Within HSE06, Mn on Ga's site next to interstitial Be in wurtzite GaN (P63mc) (charge +1, spin 5/2, about Cs symmetry, nucleus: Be with 3 N at 1.66 to 1.72 Å, 4 Ga at 2.27 to 2.61 Å and 1 Mn at 2.28 Å, part of the defect, 2.28 Å from the atom with the most spin) is found to have a principal ⁹Be hyperfine coupling smallest in magnitude of -1.18 MHz, an intermediate-magnitude principal ⁹Be hyperfine value of 1.22 MHz and a largest-magnitude principal ⁹Be hyperfine value of 1.35 MHz. Within r2SCAN, a Ga dangling bond (backed by three N) near the interface of SiO2 on the polar faces of GaN (0.7 Å into the GaN from interface 1, the Ga face, (0001), of GaN against SiO2, total charge 0, reaction: among the atoms of Ga-F + H2O, a step that breaks Ga-O, Ga-F and O-H and forms Ga-O, Ga-O and F-H) (remark: one path at one site in one model; an end point may not be fully relaxed; may include a change elsewhere in the stack; the path dips below its end; not checked against measurements) is found to have an energy of the final state relative to the initial state of 1.35 eV. the transition state of the gas-phase protolysis Al(CH3CH(CH3)O)(CH3)2 + CH3SH → Al(CH3S)(CH3)2 + CH3CH(CH3)OH (singlet pathway) was studied in ωB97X-D3(BJ), where its length of the forming H–O bond equals 1.35 Å and its H–O Mayer bond order (forming bond) equals 0.27. Within r²SCAN with a full core hole, an O atom (neighbours Ga at 1.88 Å (which has 4 O), Zn at 1.95 Å (4 O), Zn at 1.99 Å (4 O)) in amorphous Ga-Zn mixed oxide with a molar Ga-to-Zn ratio of 1:2 (defect-free, melt-quenched sample 2, broadened by 1 eV, energy scale aligned to the experimental peak of ZnO) (remark: not checked against measurements; a learned potential made the glass) is found to have an O K-edge XAS peak cross-section (1st of 4 peaks) of 1.01 Mb, a peak absorption cross section at the oxygen K edge (2nd peak out of 4) of 0.90 Mb, an O K-edge absorption cross section at the 3rd of 4 peaks of 0.39 Mb and a σ_abs at the 4th of 4 O K-edge maxima of 0.42 Mb.